Computed values

At the rev-vdW-DF2 level, the reaction Ru(EtCp)2* → Ru(EtCp)* + (EtCp)* on Ru(10-15) precovered with 11.8 H per nm² (A = 1.69 nm²) (remark: this method missed its lab check on clean surfaces' barriers; an adsorbate's ring lies on the surface, and has nearly left its metal; an adsorbed state may be short-lived) shows an activation energy from the adsorbed reactant of 0.55 eV.
According to optB88-vdW//rev-vdW-DF2, the splitting of adsorbed O₂ into 2 adsorbed oxygen atoms on the iridium (111) surface carrying 1.9 cyclopentadienyl groups per square nanometer (A = 1.61 nm²) (remark: the same calculation in rev-vdW-DF2 missed its lab check on clean surfaces' barriers; an adsorbed state may be short-lived; the layer has a lower arrangement that the search missed) has an activation energy from the adsorbed reactant of 0.04 eV.